Simulation summary

Compound	Case	Method	Remark	Result
zero-bias junction of FE Hf0.5Zr0.5O2(001) (Pca2_1) with Ti-terminated TiN(111) on both sides	8 cation planes thick, ordered alloy, rock-salt TiN strained to fit the film, abrupt single-domain model, polarization counted from cubic fluorite, with Ta in place of the metal of the electrode's first plane at its top interface	PBEsol with a finer k-mesh on r2SCAN+rVV10 geometries	not checked against measurements	Eup − E_down per unit area -0.19 J m-2
zero-bias junction of FE HfO2(001) (Pca2_1) with Ti-terminated TiN(111) on both sides	8 cation planes thick, rock-salt TiN strained to fit the film, abrupt single-domain model, polarization counted from cubic fluorite, with 1/2 O removed and 1/2 N added for each outermost cation at its top interface	RPBE on r2SCAN+rVV10 geometries	not checked against measurements	Eup − E_down per unit area 0.04 J m-2
wurtzite Al0.67Sc0.33N(0001) capacitor with short-circuited Mo(110) electrodes	8 cation planes thick, ordered alloy with zigzag chains of the rarer cation, bcc Mo strained to fit the film, single domain, with Ga in place of all the outermost cations at its top interface	PBEsol with a finer k-mesh on r2SCAN+rVV10 geometries	not checked against measurements; an interface reacted	Eup − E_down per unit area -0.65 J m-2
a shorted capacitor of polar (Pca21) Hf0.5Zr0.5O2 (001) between Ta-ended TaN(111) electrodes	8 cation planes thick, ordered alloy, rock-salt TaN strained to fit the film, abrupt single-domain model, polarization counted from cubic fluorite, with 1/2 O removed and 1/2 N added for each outermost cation at its top interface	r2SCAN+rVV10	not checked against measurements; an electrode reconstructed	Eup − E_down per unit area 0.82 J m-2; first-order offset voltage applied to the top electrode to make Pup and P_down equally stable -0.79 V
a shorted capacitor of polar (Pca21) Hf0.5Zr0.5O2 (001) on Ti-ended TiN(111) and under Pd(111)	8 cation planes thick, ordered alloy, rock-salt TiN and fcc Pd strained to fit the film, abrupt single-domain model, polarization counted from cubic fluorite	PBEsol with a finer k-mesh on r2SCAN+rVV10 geometries	not checked against measurements; the top electrode is strained by up to 5.4%	Eup − E_down per unit area -2.04 J m-2
tetragonal P4mm PbTiO3(001) ferroelectric capacitor with Rh(001) electrodes under short-circuit boundary conditions	16 cation-plane slab terminated by TiO2 at the bottom and PbO at the top, Rh electrodes (fcc) strained in-plane to the film, abrupt interfaces, single-domain polarization	LDA on r2SCAN+rVV10 geometries	not checked against measurements	Eup − E_down per unit area -0.27 J m-2
shorted capacitor of wurtzite Al0.67Sc0.33N (0001) on Pt(111) and under Nb-ended NbN(111)	8 cation planes thick, ordered alloy with zigzag chains of the rarer cation, fcc Pt and rock-salt NbN strained to fit the film, abrupt single-domain model	PBEsol on r2SCAN+rVV10 geometries	not checked against measurements; the top electrode is strained by up to 5.0%	Eup − E_down per unit area 2.29 J m-2
short-circuited capacitor of tetragonal P4mm PbTiO3(001) with Co-terminated CoAl(001) electrodes	film 16 cation planes thick, bottom/top terminal layers TiO2/PbO, CsCl-type CoAl electrodes adopting the film's in-plane lattice parameter, abrupt, single-domain	r2SCAN+rVV10	not checked against measurements	Eup − E_down per unit area 0.38 J m-2
a shorted capacitor of wurtzite Al0.67Sc0.33N (0001) between Ti-ended TiN(111) electrodes	8 cation planes thick, ordered alloy with zigzag chains of the rarer cation, rock-salt TiN strained to fit the film, abrupt single-domain model, with 1 N removed and 1 O added for each outermost cation at its top interface	r2SCAN+rVV10	not checked against measurements; the electrode is strained by up to 5.6%	Eup − E_down per unit area -0.98 J m-2; first-order offset voltage applied to the top electrode to make Pup and P_down equally stable 0.46 V